Calculated properties

crystal; symmetry; system; theory; remark; result; measured
Ca-Y-Pd compound Ca7YPd8; Pmm2; -; r²SCAN; -; phonon-limited resistivity at 300 K along the best direction in r2SCAN, with any correction for spin-orbit coupling 8.11 μΩ cm; -
AsGeScTe4; Pnma; temperature: 300; r²SCAN; -; lattice thermal conductivity along c at 300 K by the Boltzmann equation in r2SCAN 1.01 W/(m K); -
cobalt rhenium nitride CoReN2; P63/mmc; -; r²SCAN; -; "shear modulus 85 GPa; Young's modulus 230 GPa"; -
CdGeIn2N4; I-4; -; r²SCAN; -; "density 6.82 g/cm³; energy above competing phases 46 meV/atom; cohesive energy 3.67 eV/atom"; -
S2Si (001) surface; P42/nmc; -; r²SCAN+rVV10; -; surface energy 0.1 J/m2; -
scandium zinc oxide Sc2Zn2O; Fd-3m; -; r²SCAN+rVV10; -; formation energy -1.2 eV/atom; -
Hg2Ni3TeO8; P4332; temperature: 300; Boltzmann equation in PBEsol; -; mean width of the phonons, as a share of their frequency, at 300 K by the Boltzmann equation in PBEsol 3.67 %; -
BSi; P63/mmc; -; r²SCAN; -; "density 3.14 g/cm³; energy above competing phases 771 meV/atom; cohesive energy 4.69 eV/atom; states at Fermi level 0.29 per eV per atom"; -
Pt-Al compound Pt2Al; I4/mmm; -; r²SCAN; -; volume 15 Å³/atom; -
Ra2BaNiO4; P4/nmm; -; r²SCAN+U; -; "density 7.74 g/cm³; energy above competing phases 14 meV/atom"; -
PbPoSn2Te2; I4/mmm; -; r²SCAN+rVV10; -; "density 7.55 g/cm³; energy above competing phases 16 meV/atom; cohesive energy 3.20 eV/atom"; -
wurtzite MgS; P63mc; temperature: 300; HSE06; -; lattice thermal conductivity along c at 300 K by the Boltzmann equation in HSE06 40.59 W/(m K); -
zirconium sulfide ZrS2; P-3m1; gap: HSE06; MPB, on r²SCAN with the gap of HSE06; the shortest wavelength that was tried; shortest wavelength at which a waveguide's dispersion is anomalous 1000 nm; -
nickel vanadium oxide Ni2V8O15; C2/c; -; r²SCAN; -; formation energy -2.4 eV/atom; -
barium iron oxide Ba3Fe4O12; Im-3m; -; r²SCAN; -; "largest atomic moment 3.03 μB; magnetisation 0.80 T; size of the spin polarisation at Fermi level 40 %; lead of parallel spins over the best other order 77 meV per magnetic atom"; -
Cs2GeSnTe4; C2; -; r²SCAN+rVV10; -; net magnetic moment 0.0 μB/atom; -
O6PoTi2; C2/c; -; HSE06; -; "electronic permittivity 5.83; lowest optical vibration at Γ 65 cm⁻¹; highest vibration at Γ, with the longitudinal shift 783 cm⁻¹"; -
Ta4O; I4/mmm; -; PBEsol; -; net magnetic moment 0.0 μB/atom; -
N15Nb5O5Ta2Zr5; Cm; -; r²SCAN; -; formation energy -1.9 eV/atom; -
Cu7Li2NbTe12V2 (100) surface; Cmm2; -; r²SCAN; -; surface energy 0.6 J/m2; -
AsBi4Mg5Se15Y15 (01-15) surface; R-3m; -; r²SCAN+rVV10; -; surface energy 0.6 J/m2; -
CaS4Sb2 (001) surface; C2/m; -; r²SCAN+rVV10; -; surface energy 0.1 J/m2; -
gadolinium copper oxide GdCuO2; R-3m; temperature: 300, grain: 50; r²SCAN+U; without scattering by spins; "lattice thermal conductivity in its best direction at 300 K by the Boltzmann equation in r2SCAN+U 20.17 W/(m K); mean lattice thermal conductivity with one isotope of each element at 300 K by the Boltzmann equation in r2SCAN+U 19.54 W/(m K); lattice thermal conductivity along a at 300 K by the Boltzmann equation in r2SCAN+U 18.67 W/(m K); lattice thermal conductivity along b at 300 K by the Boltzmann equation in r2SCAN+U 18.67 W/(m K); lattice thermal conductivity along c at 300 K by the Boltzmann equation in r2SCAN+U 20.17 W/(m K)"; -
La-Ag-Zn-In compound LaAg4Zn4In4; I4/mcm; -; r²SCAN; -; volume 20 Å³/atom; -
Sn3GeO8; Cmmm; (010) surface; r²SCAN; -; surface energy 1.3 J/m2; -
rhombohedral Al4C3; R-3m; -; HSE06; -; "calculated least direct gap 2.90 eV; density 2.99 g/cm³; energy above competing phases -177 meV/atom"; density 2.95 g/cm³ (D71)
Li-Zn compound LiZn3; P63/mmc; -; r²SCAN; -; phonon-limited resistivity at 300 K 7 μΩ cm; -
strontium lead copper oxide SrPbCu4O4; P-1; temperature: 300; Boltzmann equation in r²SCAN+U; -; "mean lattice thermal conductivity in r2SCAN+U at 300 K 1.05 W/(m K); lattice thermal conductivity in its worst direction at 300 K by the Boltzmann equation in r2SCAN+U 0.91 W/(m K); ratio of the best direction's lattice thermal conductivity to the worst's at 300 K by the Boltzmann equation in r2SCAN+U 1.34; mean width of the phonons, as a share of their frequency, at 300 K by the Boltzmann equation in r2SCAN+U 6.53 %; share of the lattice thermal conductivity that is tunnelling between modes at 300 K by the Boltzmann equation in r2SCAN+U 30.15 %"; -
rocksalt AsLa; -; -; HSE06; -; calculated band gap 0.0 eV; -
Ta-Mo-Fe compound Ta2MoFe; Fm-3m; (110) face; r²SCAN; -; surface energy 2.8 J/m2; -
rucklidgeite (Bi2PbTe4); R-3m; -; r²SCAN+rVV10; -; volume 35 Å³/atom; -
niobium copper silicide NbCuSi; Pnma; (101) face; r²SCAN; -; work function 4.8 eV; -